Simulation summary

The (100) surface of K2PtH4 (P42/mnm) (11.1 Å film) was studied in HSE06, where its surface energy equals 0.22 J/m².